Simulation summary

silicon (100) surface in the 2×1 reconstruction with one hydrogen atom bonded to each dimer atom, surface Si atom (bonded to 3 Si, and to Hf of the adsorbate; level with the adsorbate-free surface's top heavy atom) beside the adsorbed product of the step Si-H* + HfBr4 → Si-HfBr3* + HBr, adsorbed at an areal density of 0.85/nm²; HSE06 ΔSCF on r2SCAN+rVV10 geometries (remark: its lab check passed, but had no case like this; the product may have lower forms); E$_{B}$(Si 2p3/2) (adsorbate-free surface E$_{vac}$ = 0, calibrated to one experimental line): 103.73 eV; XPS chemical shift of Si 2p3/2 from the substrate component: -0.18 eV